Calculated properties

At the transition-state theory on rev-vdW-DF2//r2SCAN+rVV10 level, the ligand transfer F* + AlH(CH3)2 → H* + AlF(CH3)2, which hands H to a top Si atom (originally bonded to 3 O and 1 F) on α-cristobalite SiO2(101) with 4.9 F atoms per nm² (1.63 nm² supercell) (remark: r2SCAN+rVV10 missed its lab check on barriers; a higher saddle may lie on the way) shows a log10 of the rate of crossing the barrier in s⁻¹ (from the gas at 1 Torr, per free site, 150 °C) of 2.9, a log10 of the rate of crossing the barrier in s⁻¹ (from the gas at 1 Torr, per free site, 250 °C) of 2.5, a log10 of the rate of crossing the barrier in s⁻¹ (from the gas at 1 Torr, per free site, 350 °C) of 2.3, a log10 of the rate constant of crossing the barrier in s⁻¹ (from the adsorbed state, 150 °C) of 10.1, a log10 of the rate constant of crossing the barrier in s⁻¹ (from the adsorbed state, 250 °C) of 10.5 and a log10 of the rate constant of crossing the barrier in s⁻¹ (from the adsorbed state, 350 °C) of 10.8.